First-principles data

HSE06 on r²SCAN geometries predicts that an O atom (bonded to 2 In and 2 Zn at 1.98 to 2.24 Å) in amorphous InGaZnO4 (cooled at 3 K/ps) (defect-free, quenched sample 2) (remark: such values missed their lab check; a learned potential made the glass) has a quadrupole coupling C_Q of ¹⁷O of -2.27 MHz. r²SCAN+rVV10 on rev-vdW-DF2 geometries gives an ordered monolayer of the silanetriol C4H12O3Si (O-H* + R-Si(OH)3 → O-Si(OH)2R* + H2O, R = butyl) on hydroxylated α-Al2O3(0001), with 15.3 bridging OH per nm² (5.11 molecules per nm², 1 per cell) (remark: not checked against measurements; the silanes aren't cross-linked) a reaction energy per molecule (from the uncoated surface and the gas, negative if favourable) of -0.31 eV.